HSE06 predicts that Y3NiBS7 (P6_3) has a calculated band gap of 2.70 eV.
r2SCAN predicts that Mn2Pd3 (I4/mmm) has a magnetic moment of 0.00 μB per atom.
r2SCAN gives CaSc2Ni (P4/nmm) (remark: the magnetic order is undecided) a maximum local magnetic moment of 0.54 Bohr magnetons, a μ0M of 0.13 T, a Fermi-level spin polarization magnitude of 1 % and a ferromagnetic stabilization energy relative to the lowest competing magnetic order of 2 meV per magnetic atom.
r2SCAN+rVV10 gives NbFe2 (P6_3/mmc) a magnetic moment of 1.45 μB per atom.
r2SCAN gives CsBO2 (I4/mcm) a shear modulus of 10 GPa and a Young's modulus E of 25 GPa.
r2SCAN predicts that Au2Ge (Imma) (treated as non-magnetic) has a heat of formation of 0.04 eV per atom.
r2SCAN predicts that NdYSc2O6 (Ibca) (remark: 4f moments left out) has a magnetic moment of 0.00 μB per atom.
r2SCAN gives ZnBeSe2 (Pna2_1) a B0 of 72 GPa.
HSE06 gives NiCdZn (Imma) a calculated band gap of 0.00 eV.
r2SCAN gives Ti3N4 (C2/m) a volume of 12.0 A^3/atom.
r2SCAN gives Mg2Ta2O5 (P-1) a heat of formation of -2.72 eV per atom.
r2SCAN predicts that CsMgFeH7 (C2) has a shear modulus of 17 GPa and a Young's modulus E of 44 GPa.